Compound, Space group, System, Method, Remark, Result, measured
YGa₂N₃ (yttrium gallium nitride), P3̄m1, -, r2SCAN, doubtful, hole mass (harmonic mean over directions) 0.705 m_e, -
RbLiSO, P3m1, -, AM05, -, hole mass (harmonic mean over directions) 2.571 m_e, -
Sr4ZrTi3O12, Pmmm, -, PBE, -, hole mass (harmonic mean over directions) 1.271 m_e, -
K₂CdF₂Br₂, P4/mmm, -, r2SCAN+rVV10, -, hole mass (harmonic mean over directions) 0.953 m_e, -
SrGa₂HfO₆ (strontium gallium hafnium oxide), R32, -, PBEsol, -, hole mass (harmonic mean over directions) 2.156 m_e, -
Ga10P8SbAs, Pm, -, PBE, doubtful: the gap is so narrow that the bands may be inverted, hole mass (harmonic mean over directions) 0.167 m_e, -
m-HfO₂, -, -3% axial strain along [001] at fixed cross-section, PBEsol, doubtful, hole mass (harmonic mean over directions) 1.803 m_e; energy relative to the unstrained cell 8.412 meV/atom, -
Ba₃SrNb₂O₉ (barium strontium niobium oxide), P6₃/mmc, -, revPBE, -, hole mass (harmonic mean over directions) 2.462 m_e, -
MgLaAlO₄ (magnesium lanthanum aluminum oxide), I4mm, -, r2SCAN, -, hole mass (harmonic mean over directions) 1.994 m_e, -
Cu₂Se (copper selenide), Pn3̄m, at 1.5 GPa, PBEsol+D3, doubtful, hole mass (harmonic mean over directions) 0.607 m_e, "Cu2Se (phase not stated) at ambient pressure: hole mass = 0.5 m_e (300 K, approximate)"
GaAlO3, R3, +2% biaxial strain in the (0001) plane, PBE+D3, -, hole mass (harmonic mean over directions) 1.642 m_e, -
SnSiO4, P2, +1% biaxial strain in the (001) plane, PBE, doubtful, hole mass (harmonic mean over directions) 8.359 m_e, -
CdCl2, R-3m, +1% biaxial strain in the (0001) plane, PBE+D3, doubtful, hole mass (harmonic mean over directions) 1.387 m_e, -
cubic BaTiO₃, -, ε_biax = -2% in the (111) plane, LDA, -, hole mass (harmonic mean over directions) 1.103 m_e, -
ordered AgGa₀.₅Al₀.₅O₂, P6̄m2, -, PBE, doubtful, hole mass (harmonic mean over directions) 1.349 m_e, -
Ca2PCl, P3m1, -, LDA, doubtful, hole mass (harmonic mean over directions) 1.144 m_e, -